Computed values

## monoclinic HfO2, N in an interstitial position paired with a Ti dopant on a Hf site (N_{i}–Ti_{Hf}), charge 0, spin 1/2, about C1 symmetry, nucleus: Hf with 6 O at 2.03 to 2.25 Å and 1 N at 2.24 Å, 2.24 Å from the atom with the most spin
PBEsol on HSE06 geometries results
remark: hardly checked against measurements for such a metal; this charge is never the stable one; the isotropic part lacks core polarization
isotropic hyperfine coupling constant of ¹⁷⁷Hf: 18.4 MHz
dipolar ¹⁷⁷Hf hyperfine coupling constant T (A∥ = a_iso + 2T): 2.19 MHz